rev-vdW-DF2 gives the surface reaction MoO(NH)Cl4(ads) → MoO(HCl)NCl3(ads) on Mo/N-terminated β-Mo2N(001) (remark: the barrier may be too low, as DFT didn't follow the whole path) a N-H bond length in the transition state (breaking bond) of 1.91 Å, a Cl-H bond length in the transition state (forming bond) of 1.34 Å, a magnitude of the imaginary frequency at the transition state in the rigid-slab approximation of 69 cm⁻¹, a net Bader charge of the adsorbate at the transition state of -2.25 e and a ZPE difference between transition state and initial state of -0.12 eV.
rev-vdW-DF2 gives the reaction N2H4* + F* → NH2NH* + HF* on Mo(110) precovered with 7.1 F per nm² (1.12 nm² cell) (remark: the layer rearranges into a higher form than its reference, and a lower one may exist) a N-H bond length in the transition state (breaking bond) of 1.53 Å, a H-F bond length in the transition state (forming bond) of 1.03 Å, a magnitude of the imaginary frequency at the transition state in the rigid-slab approximation of 79 cm⁻¹, a net Bader charge of the adsorbate at the transition state of -0.49 e and a ZPE difference between transition state and initial state of -0.10 eV.
rev-vdW-DF2 predicts that the dissociation of Ta(NH2)Cl3* into Ta(NH)Cl3* and H* on N-terminated ε-TaN(10-11) (remark: the saddle is mainly another motion than the bond's breaking; further bonds break past the saddle) has a N-H bond length in the transition state (breaking bond) of 1.06 Å, a magnitude of the imaginary frequency at the transition state in the rigid-slab approximation of 113 cm⁻¹, a net Bader charge of the adsorbate at the transition state of -0.55 e and a ZPE difference between transition state and initial state of -0.07 eV.
rev-vdW-DF2 predicts that Ti(NH3)Cl4(ads) → Ti(NH2)Cl4(ads) + H(ads) on TiN(100) with mixed N/Ti termination (remark: a much lower path may exist) has a N-H bond length in the transition state (breaking bond) of 1.40 Å, a magnitude of the imaginary frequency at the transition state in the rigid-slab approximation of 1422 cm⁻¹, a net Bader charge of the adsorbate at the transition state of -0.78 e and a ZPE difference between transition state and initial state of -0.15 eV.